tetragonal silver gold germanide Ag₃Au₄Ge in I4/mmm | r2SCAN | Ag 4d orbital occupancy per atom: 9.9 | normalized first moment of the occupied Ag 4d projected density of states about EF: -4.71 eV | Au 5d orbital occupancy per atom: 9.7 | normalized first moment of the occupied Au 5d projected density of states about EF: -4.47 eV | Ge 4s orbital occupancy per atom: 1.8 | normalized first moment of the occupied Ge 4s projected density of states about EF: -8.19 eV